At the AM05 level, BaAl$_2$SnO$_6$ [P4/mmm] shows a volume per atom of 10.8 Å³ per atom.

At the HSE level, Mg$_2$Pt$_4$B [Cmmm] (at 9 GPa) shows a volume per atom of 14.2 Å³ per atom.

According to GGA-PBEsol, Y4IrTe3 [I4/mmm] has a volume per atom of 26.8 Å³ per atom.

According to PET-OMat-S (machine-learned potential), SrLa$_2$Te$_2$F$_4$ [I4/mmm] (+1% uniaxial strain along [001]) has a volume per atom of 21.6 Å³ per atom.

According to SevenNet-0 (machine-learned potential), Cs$_2$BiF$_6$ [Fm$\bar{3}$m] has a volume per atom of 24.8 Å³ per atom.

According to PET-OMAD-S (machine-learned potential), V$_2$Ir$_3$Hg [P4/mmm] has a volume per atom of 14.5 Å³ per atom.

At the r²SCAN level, BaTaO$_3$ [Pm$\bar{3}$m] shows a volume per atom of 13.7 Å³ per atom.

At the MACE-MPA-0 (machine-learned potential) level, FeCo4Ga3 [Pmmm] shows a volume per atom of 11.9 Å³ per atom.